{"formula": "MgLa2(0 0 1) surface", "sg": "Cmcm, #63", "case": "5.7 Å thick film", "xc": "HSE12s", "calculated band gap [eV]": 0.00}
{"formula": "Ni2CuIn2", "case": "(11-20) surface slab, approximately 8 Å thick, indexed in the ordered unit cell, with Ag on the outermost In sites", "xc": "HISS", "calculated band gap [eV]": 0.00}
{"formula": "RbSrCl2Br(1 0 0) surface", "sg": "P4/mbm, #127", "case": "11.4 Å thick film", "xc": "r2SCAN meta-GGA", "calculated band gap [eV]": 5.06}
{"formula": "InBi(11-20) surface", "sg": "P63mc, #186", "case": "4.7 Å thick film", "xc": "HSE06 hybrid DFT", "calculated band gap [eV]": 1.66}
{"formula": "B-Ta2O5", "sg": "C2/c", "case": "(001) surface, 5.4 Å film", "xc": "HSE06 hybrid DFT", "calculated band gap [eV]": 4.22, "experimental value": "bulk Ta2O5 (phase not stated): band gap 3.9 eV"}
{"formula": "Mg3Ru(1 0 0) surface", "sg": "I4/mmm, #139", "case": "4.1 Å thick film", "xc": "HSE06 hybrid DFT", "calculated band gap [eV]": 0.00}
{"formula": "Fe2Co2Ni(1 0 0) surface", "sg": "I4mm, #107", "case": "6.1 Å thick film", "xc": "PBEsol+DMFT", "calculated band gap [eV]": 0.00}
{"formula": "Sr5MgIn4(1 1 0) surface", "sg": "P4/mmm, #123", "case": "8.6 Å thick film", "xc": "SCAN+rVV10", "calculated band gap [eV]": 0.00}
{"formula": "Hf2ZrNi4As4", "sg": "I-42m, #121", "xc": "r2SCAN meta-GGA", "calculated band gap [eV]": 0.66}
{"formula": "Gd2Pd4SiGe3", "sg": "Amm2", "xc": "HISS", "calculated band gap [eV]": 0.00}
{"formula": "Au3Sn2Bi(0 1 0) surface", "sg": "P21/m, #11", "case": "8.4 Å thick film", "xc": "WC", "calculated band gap [eV]": 0.00}
{"formula": "GdPt2Ge2", "sg": "P4/nmm, #129", "xc": "r2SCAN meta-GGA", "calculated band gap [eV]": 0.00}
{"formula": "SrZn", "case": "(001) surface slab, ca. 12 Å thick", "xc": "GGA-PBEsol", "calculated band gap [eV]": 0.00}
{"formula": "Y2PTe", "sg": "P63/mmc, #194", "xc": "HSE06 hybrid DFT", "calculated band gap [eV]": 0.00}
{"formula": "Ba2Au3", "sg": "R-3m, #166", "xc": "HSEsol", "calculated band gap [eV]": 0.00}
{"formula": "Ti2CO", "case": "(110) film, about 8 Å thick, with Mn for the outermost Ti", "xc": "HSE06 hybrid DFT", "calculated band gap [eV]": 0.00}